Simulation summary

HSE06 run on CSe2 (Pa-3) finished: theoretical min. direct gap = 3.256 eV
SevenNet-0 (machine-learned potential) run on Rb3O4F (I4/mmm, tetragonal) finished: GH = 10.19 GPa, E_Hill = 26.03 GPa, C11 = 35.02 GPa, C12 = 15.65 GPa, C13 = 8.31 GPa, C33 = 40.28 GPa
HSE06 run on BaCuTe2 (barium copper telluride) (P4/nmm, tetragonal), +1% biaxial (001) strain at constant perpendicular cell length finished: average DOS within approximately ±0.2 eV of the Fermi level = 0.183 states/eV per atom
rVV10 run on 1T-platinum disulfide, +2% (10-10) biaxial strain (remark: doubtful) finished: hole conductivity effective mass (directional harmonic mean) = 0.398 m₀